Computed values

Calculations on HfPd5 (Cmmm) with DFT (PBEsol) yield an enthalpy of formation of -0.64 eV per atom.
Calculations on YAuGe (P63mc) with HSE06 hybrid DFT yield an enthalpy of formation of -0.94 eV per atom.
With MS1, we obtain for RbBa2SbO (P4/mmm) an enthalpy of formation of -1.51 eV per atom.
With MACE-MPA-0 (machine-learned potential), we obtain for Zr2PdNi3In2 (P-4m2) an enthalpy of formation of -0.47 eV per atom.
With r2SCAN meta-GGA, we obtain for Sr2InSi (Amm2) an enthalpy of formation of -0.54 eV per atom.
With SevenNet-0 (machine-learned potential), we obtain for KSrZr2O6 (P4/mmm) an enthalpy of formation of -2.83 eV per atom.
With MACE-MPA-0 (machine-learned potential), we obtain for Ba2Ca2As2O (I4/mmm) an enthalpy of formation of -1.75 eV per atom.
Calculations on CaLaS2F (P4/nmm) with r2SCAN+SOC yield an enthalpy of formation of -2.89 eV per atom.
With HSE06 hybrid DFT, we obtain for In4NAs2Bi (R3m) an enthalpy of formation of 0.08 eV per atom.
Calculations on MoWSe4 (P-6m2) with DFT-LDA yield an enthalpy of formation of -0.66 eV per atom.
Calculations on Zr7In (Fm-3m) with PET-MAD-S 1.6 (machine-learned potential) yield an enthalpy of formation of -0.09 eV per atom.
Calculations on orthorhombic indium(II) sulfide with PET-MAD-S 1.6 (machine-learned potential) yield an enthalpy of formation of -0.72 eV per atom. As measured, InS (Pnnm) has a formation enthalpy of -133.9 kJ/mol (298 K).